Computed values

amorphous Ga-Zn oxide (Ga:Zn = 1:1), O atom (neighbours Ga at 1.93 Å (which has 3 O), Zn at 1.96 Å (3 O), Zn at 2.01 Å (4 O), Zn at 2.18 Å (6 O); 2.59 Å from the defect) at an O vacancy holding one H (charge 0; as H on metal; the missing O was bonded to 2 Ga and 2 Zn; nearest metals Ga at 1.8 Å, Ga at 1.8 Å, Zn at 2.3 Å, Zn at 2.3 Å and Zn at 3.5 Å) / r²SCAN (remark: not checked against measurements; a learned potential made the glass; this form is never the stable one in HSE06) / ¹⁷O a_iso: -72.1 MHz / smallest-magnitude principal component of the oxygen-17 hyperfine interaction: -60.0 MHz / intermediate-magnitude ¹⁷O A-tensor principal component: -60.6 MHz / largest-magnitude principal component of the oxygen-17 hyperfine interaction: -95.8 MHz
In-Ga-Zn oxide (amorphous, 2:3:1 metal atomic ratio), O atom (neighbours Ga at 1.83 Å (which has 4 O), Ga at 1.84 Å (3 O), Zn at 1.96 Å (4 O); 2.39 Å from the defect) at an O vacancy (charge +1; the missing O was bonded to 2 In and 1 Ga; nearest metals Ga at 1.6 Å, In at 2.5 Å, In at 2.6 Å, Zn at 2.9 Å and Ga at 2.9 Å) / LAK on r2SCAN geometries (remark: not checked against measurements; a learned potential made the glass; this form is never the stable one in HSE06) / ¹⁷O a_iso: -90.0 MHz / smallest-magnitude principal component of the oxygen-17 hyperfine interaction: -81.0 MHz / intermediate-magnitude ¹⁷O A-tensor principal component: -82.0 MHz / largest-magnitude principal component of the oxygen-17 hyperfine interaction: -108 MHz
amorphous In-Zn-O with In:Zn = 2:1, O atom (neighbours Zn at 1.96 Å (which has 4 O), Zn at 1.97 Å (3 O), In at 2.19 Å (6 O), In at 2.41 Å (6 O); 3.52 Å from the defect) at an O vacancy (charge +1; the missing O was bonded to 1 In and 2 Zn; nearest metals Zn at 1.8 Å, In at 2.1 Å, Zn at 2.5 Å, In at 3.5 Å and In at 3.5 Å) / r²SCAN (remark: not checked against measurements; a learned potential made the glass; this form is never the stable one in HSE06) / ¹⁷O a_iso: -30.2 MHz / smallest-magnitude principal component of the oxygen-17 hyperfine interaction: -20.4 MHz / intermediate-magnitude ¹⁷O A-tensor principal component: -20.6 MHz / largest-magnitude principal component of the oxygen-17 hyperfine interaction: -49.6 MHz
Ga2O3 with an amorphous structure, O atom (neighbours Ga at 1.86 Å (which has 3 O), Ga at 1.89 Å (4 O), Ga at 2.05 Å (5 O); 1.7 Å from the defect) at an O vacancy (charge +1; the missing O was bonded to 3 Ga; nearest metals Ga at 1.7 Å, Ga at 1.7 Å, Ga at 1.8 Å, Ga at 3.7 Å and Ga at 3.7 Å) / r²SCAN (remark: not checked against measurements; a learned potential made the glass; this form is never the stable one in HSE06) / ¹⁷O a_iso: -74.0 MHz / smallest-magnitude principal component of the oxygen-17 hyperfine interaction: -58.0 MHz / intermediate-magnitude ¹⁷O A-tensor principal component: -59.0 MHz / largest-magnitude principal component of the oxygen-17 hyperfine interaction: -104 MHz
In-Ga-Zn oxide (amorphous, 5:1:3 metal atomic ratio), O atom (neighbours Ga at 1.85 Å (which has 4 O), Zn at 2.00 Å (4 O), In at 2.11 Å (6 O); 2.42 Å from the defect) at interstitial H (charge 0; as H on metal; nearest metals Zn at 1.7 Å, In at 2.2 Å, Zn at 2.6 Å, Ga at 3.0 Å and Ga at 3.2 Å) / r²SCAN (remark: a learned potential made the glass; the structure isn't a minimum in HSE06; this form is never the stable one in HSE06) / ¹⁷O a_iso: -34.1 MHz / smallest-magnitude principal component of the oxygen-17 hyperfine interaction: -13.3 MHz / intermediate-magnitude ¹⁷O A-tensor principal component: -13.9 MHz / largest-magnitude principal component of the oxygen-17 hyperfine interaction: -75.2 MHz
amorphous In-Ga-Zn oxide (In:Ga:Zn = 1:3:6), O atom (neighbours Ga at 1.82 Å (which has 3 O), Zn at 1.88 Å (3 O), Zn at 1.94 Å (4 O); 3.16 Å from the defect) at an O vacancy holding one H (charge 0; as H on metal; the missing O was bonded to 1 Ga and 3 Zn; nearest metals Ga at 1.8 Å, Zn at 1.9 Å, Zn at 2.4 Å, Zn at 2.7 Å and Ga at 2.9 Å) / r²SCAN (remark: not checked against measurements; a learned potential made the glass; it may ionize in a larger cell; this form is never the stable one in HSE06) / ¹⁷O a_iso: -77.0 MHz / smallest-magnitude principal component of the oxygen-17 hyperfine interaction: -63.0 MHz / intermediate-magnitude ¹⁷O A-tensor principal component: -63.0 MHz / largest-magnitude principal component of the oxygen-17 hyperfine interaction: -104 MHz
underdense amorphous InGaZnO4 of density 4.75 g/cm³, O atom (neighbours Ga at 1.87 Å (which has 4 O), In at 2.11 Å (4 O), In at 2.13 Å (5 O); 3.18 Å from the defect) at an O vacancy (charge +1; the missing O was bonded to 3 In and 1 Ga; nearest metals In at 2.0 Å, In at 2.3 Å, In at 2.5 Å, Ga at 2.7 Å and Zn at 3.5 Å) / r²SCAN (remark: not checked against measurements; a learned potential made the glass; this form is never the stable one in HSE06) / ¹⁷O a_iso: -38.2 MHz / smallest-magnitude principal component of the oxygen-17 hyperfine interaction: -25.5 MHz / intermediate-magnitude ¹⁷O A-tensor principal component: -25.8 MHz / largest-magnitude principal component of the oxygen-17 hyperfine interaction: -63.3 MHz
amorphous In-Zn oxide (In:Zn = 1:1), O atom (neighbours Zn at 1.97 Å (which has 3 O), Zn at 1.99 Å (4 O), Zn at 2.00 Å (4 O), In at 2.34 Å (5 O); 2.97 Å from the defect) at an O vacancy (charge +1; the missing O was bonded to 1 In and 2 Zn; nearest metals Zn at 1.7 Å, Zn at 1.9 Å, In at 2.1 Å, Zn at 3.4 Å and Zn at 3.5 Å) / LAK on r2SCAN geometries (remark: not checked against measurements; a learned potential made the glass; this form is never the stable one in HSE06) / ¹⁷O a_iso: -16.2 MHz / smallest-magnitude principal component of the oxygen-17 hyperfine interaction: -7.9 MHz / intermediate-magnitude ¹⁷O A-tensor principal component: -8.1 MHz / largest-magnitude principal component of the oxygen-17 hyperfine interaction: -32.6 MHz
amorphous In-Ga-Zn oxide (In:Ga:Zn = 3:2:1), O atom (neighbours Ga at 1.93 Å (which has 4 O), In at 2.25 Å (6 O), Zn at 2.25 Å (5 O), In at 2.32 Å (5 O), In at 2.55 Å (6 O); 2.96 Å from the defect) at an O vacancy (charge +1; the missing O was bonded to 1 In, 1 Ga and 1 Zn; nearest metals In at 2.2 Å, Ga at 2.5 Å, Zn at 2.6 Å, Zn at 2.7 Å and In at 3.4 Å) / r²SCAN (remark: not checked against measurements; a learned potential made the glass; it may ionize in a larger cell; this form is never the stable one in HSE06) / ¹⁷O a_iso: -110 MHz / smallest-magnitude principal component of the oxygen-17 hyperfine interaction: -106 MHz / intermediate-magnitude ¹⁷O A-tensor principal component: -107 MHz / largest-magnitude principal component of the oxygen-17 hyperfine interaction: -118 MHz
In-Ga-Zn oxide (amorphous, 1:1:4 metal atomic ratio), O atom (neighbours Ga at 1.82 Å (which has 4 O), Zn at 1.96 Å (3 O), In at 2.15 Å (5 O); 2.82 Å from the defect) at interstitial H (charge 0; as H on metal; nearest metals Zn at 1.7 Å, Zn at 1.7 Å, Zn at 3.3 Å, Ga at 3.4 Å and In at 3.5 Å) / HSE06 on r2SCAN geometries (remark: a learned potential made the glass; the structure isn't a minimum in HSE06; this form is never the stable one in HSE06) / ¹⁷O a_iso: -6.8 MHz / smallest-magnitude principal component of the oxygen-17 hyperfine interaction: 5.1 MHz / intermediate-magnitude ¹⁷O A-tensor principal component: 5.3 MHz / largest-magnitude principal component of the oxygen-17 hyperfine interaction: -30.7 MHz
amorphous In-Ga-Zn oxide (In:Ga:Zn = 2:1:2), O atom (neighbours Ga at 2.00 Å (which has 5 O), Zn at 2.15 Å (5 O), In at 2.16 Å (4 O), In at 2.44 Å (6 O); 3.36 Å from the defect) at an O vacancy (charge +1; the missing O was bonded to 3 In and 1 Zn; nearest metals In at 2.0 Å, Zn at 2.1 Å, In at 2.2 Å, In at 2.6 Å and Zn at 3.6 Å) / r²SCAN (remark: not checked against measurements; a learned potential made the glass; this form is never the stable one in HSE06) / ¹⁷O a_iso: -30.8 MHz / smallest-magnitude principal component of the oxygen-17 hyperfine interaction: -22.1 MHz / intermediate-magnitude ¹⁷O A-tensor principal component: -22.3 MHz / largest-magnitude principal component of the oxygen-17 hyperfine interaction: -47.9 MHz
In-Ga-Zn oxide (amorphous, 5:1:6 metal atomic ratio), O atom (neighbours Zn at 1.91 Å (which has 3 O), Zn at 1.98 Å (4 O), Zn at 1.98 Å (4 O), Zn at 2.07 Å (4 O); 3.52 Å from the defect) at an O vacancy (charge +1; the missing O was bonded to 1 In and 2 Zn; nearest metals Zn at 1.9 Å, Zn at 1.9 Å, In at 2.3 Å, Zn at 2.8 Å and Zn at 3.1 Å) / HSE06 on r2SCAN geometries (remark: not checked against measurements; a learned potential made the glass; it may ionize in a larger cell; this form is never the stable one in HSE06) / ¹⁷O a_iso: -28.0 MHz / smallest-magnitude principal component of the oxygen-17 hyperfine interaction: -21.9 MHz / intermediate-magnitude ¹⁷O A-tensor principal component: -22.2 MHz / largest-magnitude principal component of the oxygen-17 hyperfine interaction: -39.9 MHz